{"formula": "hexagonal ThCd₂", "sg": "#191", "xc": "r2SCAN", "remark": "doubtful", "density of states N(E) averaged over approximately E_F ± 0.2 eV [states/eV per atom]": 0.811, "mean magnitude of the group velocity on the Fermi surface [10⁵ m/s]": 4.412}
{"formula": "trigonal LaTiNi₂Ge₂", "sg": "#164", "case": "(112̄0) face, 8.2 Å thick film", "xc": "TASK", "density of states N(E) averaged over approximately E_F ± 0.2 eV [states/eV per atom]": 0.746}
{"formula": "tetragonal Sr₂Fe₂OSe₂F₂", "sg": "#139", "case": "(100) face, 6.0 Å thick film", "xc": "r2SCAN", "density of states N(E) averaged over approximately E_F ± 0.2 eV [states/eV per atom]": 0.103, "spin polarisation near the Fermi level [%]": -91.56, "largest local spin magnetic moment μ_spin [μ_B]": 3.605}
{"formula": "hexagonal Fe₃As", "sg": "#194", "case": "(0001) face, 8.4 Å thick film", "xc": "r2SCAN+rVV10", "density of states N(E) averaged over approximately E_F ± 0.2 eV [states/eV per atom]": 0.706, "spin polarisation near the Fermi level [%]": -34.47, "largest local spin magnetic moment μ_spin [μ_B]": 2.971}
{"formula": "monoclinic Sn₅Se₅S", "sg": "#12", "case": "(100) face, 12.2 Å thick film", "xc": "PBEsol", "density of states N(E) averaged over approximately E_F ± 0.2 eV [states/eV per atom]": 0.576}
{"formula": "orthorhombic CoPd₂", "sg": "#71", "case": "(110) face, 10.9 Å thick film", "xc": "PBEsol", "density of states N(E) averaged over approximately E_F ± 0.2 eV [states/eV per atom]": 1.093, "spin polarisation near the Fermi level [%]": -72.27, "largest local spin magnetic moment μ_spin [μ_B]": 2.069}
{"formula": "Zr2ZnN", "sg": "Cmcm", "case": "(001) surface, 4.4 Å film", "xc": "HISS", "density of states N(E) averaged over approximately E_F ± 0.2 eV [states/eV per atom]": 0.390}
{"formula": "Y4ZnAl3", "sg": "P4/mmm", "case": "(110) surface, 12.4 Å film", "xc": "TM", "density of states N(E) averaged over approximately E_F ± 0.2 eV [states/eV per atom]": 0.627}
{"formula": "Ta2WMoC4", "sg": "P3m1", "case": "(11-20) surface, 5.9 Å film", "xc": "optB88-vdW", "density of states N(E) averaged over approximately E_F ± 0.2 eV [states/eV per atom]": 0.641}
{"formula": "hcp Au", "sg": "P63/mmc", "xc": "OFR2", "density of states N(E) averaged over approximately E_F ± 0.2 eV [states/eV per atom]": 0.298, "mean magnitude of the group velocity on the Fermi surface [10⁵ m/s]": 12.65}
{"formula": "tetragonal Sc₃Rh₂Al", "sg": "#123", "xc": "rev-vdW-DF2", "remark": "doubtful", "density of states N(E) averaged over approximately E_F ± 0.2 eV [states/eV per atom]": 0.462}
{"formula": "rhombohedral RhPt", "sg": "#166", "case": "(101̄1) face, 7.0 Å thick film", "xc": "WC", "density of states N(E) averaged over approximately E_F ± 0.2 eV [states/eV per atom]": 1.867}
{"formula": "hexagonal ZrNi₂Sn", "sg": "#194", "case": "(101̄0) face, 11.0 Å thick film", "xc": "HSE06", "density of states N(E) averaged over approximately E_F ± 0.2 eV [states/eV per atom]": 0.499}
{"formula": "orthorhombic MnFe₂", "sg": "#69", "case": "(001) face, 11.9 Å thick film", "xc": "WC", "density of states N(E) averaged over approximately E_F ± 0.2 eV [states/eV per atom]": 1.248, "spin polarisation near the Fermi level [%]": 32.67, "largest local spin magnetic moment μ_spin [μ_B]": 2.176}
{"formula": "orthorhombic Sc₆Au₅Ga", "sg": "#65", "case": "(010) face, 7.1 Å thick film", "xc": "PBEsol", "remark": "doubtful", "density of states N(E) averaged over approximately E_F ± 0.2 eV [states/eV per atom]": 0.897}
{"formula": "Pd4Bi3", "sg": "I4/mmm", "xc": "HSE06", "density of states N(E) averaged over approximately E_F ± 0.2 eV [states/eV per atom]": 0.265}
{"formula": "tetragonal YbFe₄Ge₂", "sg": "#136", "case": "(100) face, 3.5 Å thick film", "xc": "HSE03", "density of states N(E) averaged over approximately E_F ± 0.2 eV [states/eV per atom]": 0.451, "spin polarisation near the Fermi level [%]": 1.74, "largest local spin magnetic moment μ_spin [μ_B]": 2.959}
{"formula": "tetragonal TiV", "sg": "#129", "xc": "r2SCAN+D3(BJ)", "density of states N(E) averaged over approximately E_F ± 0.2 eV [states/eV per atom]": 1.478, "mean magnitude of the group velocity on the Fermi surface [10⁵ m/s]": 3.002}
{"formula": "cubic Rh₃Ni", "sg": "#221", "case": "(111) face, 10.7 Å thick film", "xc": "HSE06", "density of states N(E) averaged over approximately E_F ± 0.2 eV [states/eV per atom]": 0.559, "spin polarisation near the Fermi level [%]": -41.01, "largest local spin magnetic moment μ_spin [μ_B]": 1.266}
{"formula": "AuZn₂Ga", "case": "(110)-oriented film, ≈7 Å thick, Au → Ni substitution at the outermost Au sites", "xc": "WC", "remark": "doubtful", "density of states N(E) averaged over approximately E_F ± 0.2 eV [states/eV per atom]": 0.449}
{"formula": "cubic ZrCu₂Ga", "sg": "#225", "case": "(110) face, 4.3 Å thick film", "xc": "rev-vdW-DF2", "density of states N(E) averaged over approximately E_F ± 0.2 eV [states/eV per atom]": 0.787}
{"formula": "monoclinic RhPt₈Al₂", "sg": "#12", "case": "(001) face, 17.7 Å thick film", "xc": "TM", "density of states N(E) averaged over approximately E_F ± 0.2 eV [states/eV per atom]": 0.855}
{"formula": "orthorhombic MoRu₆Al₅", "sg": "#71", "case": "(001) face, 19.0 Å thick film", "xc": "HSE06", "density of states N(E) averaged over approximately E_F ± 0.2 eV [states/eV per atom]": 0.343}
{"formula": "rhombohedral BaSrZnAl", "sg": "#160", "case": "(112̄0) face, 6.7 Å thick film", "xc": "HSE12", "density of states N(E) averaged over approximately E_F ± 0.2 eV [states/eV per atom]": 0.814}
{"formula": "HfNbMn2", "sg": "P4/mmm", "xc": "PBEsol", "density of states N(E) averaged over approximately E_F ± 0.2 eV [states/eV per atom]": 0.764, "mean magnitude of the group velocity on the Fermi surface [10⁵ m/s]": 3.834, "spin polarisation near the Fermi level [%]": -18.86, "Voigt–Reuss–Hill shear modulus [GPa]": 82.02, "Young's modulus (Voigt–Reuss–Hill average) [GPa]": 216.9, "single-crystal elastic constant C11 [GPa]": 384.4}
{"formula": "orthorhombic NbNi₄", "sg": "#74", "case": "(001) face, 12.2 Å thick film", "xc": "HSE12", "density of states N(E) averaged over approximately E_F ± 0.2 eV [states/eV per atom]": 0.350}
{"formula": "rhombohedral BaNiGe₂", "sg": "#166", "case": "(101̄0) face, 11.7 Å thick film", "xc": "HSE06", "density of states N(E) averaged over approximately E_F ± 0.2 eV [states/eV per atom]": 0.247}
{"formula": "AuCuSn3", "sg": "P-1", "case": "(110) surface, 7.6 Å film", "xc": "HSE06", "density of states N(E) averaged over approximately E_F ± 0.2 eV [states/eV per atom]": 0.295}
{"formula": "CoCu3Sn6", "sg": "P21/c", "case": "(001) surface, 18.2 Å film", "xc": "PBEsol", "density of states N(E) averaged over approximately E_F ± 0.2 eV [states/eV per atom]": 0.467}
{"formula": "orthorhombic Au₆Ag₂Ge", "sg": "#65", "case": "(110) face, 13.8 Å thick film", "xc": "r2SCAN", "density of states N(E) averaged over approximately E_F ± 0.2 eV [states/eV per atom]": 0.345}
{"formula": "orthorhombic Hf₂NbAl", "sg": "#63", "case": "(010) face, 4.9 Å thick film", "xc": "TM", "density of states N(E) averaged over approximately E_F ± 0.2 eV [states/eV per atom]": 0.805}
{"formula": "tetragonal In₄GeS₃", "sg": "#139", "case": "(100) face, 5.6 Å thick film", "xc": "r2SCAN", "remark": "doubtful", "density of states N(E) averaged over approximately E_F ± 0.2 eV [states/eV per atom]": 0.241}